First-principles data

We ran DFT (r2SCAN) on the Sr-Ca-Mg-Au compound SrCa$_{2}$MgAu$_{4}$ (space group R-3m) and found that its N(E) within ~0.2 eV of E$_{F}$ is 0.559 states/eV per atom. We ran DFT (r2SCAN) on the Sc-Ti-Zn compound ScTi$_{2}$Zn$_{6}$ (space group P6/mmm) and found that its N(E) within ~0.2 eV of E$_{F}$ is 0.744 states/eV per atom.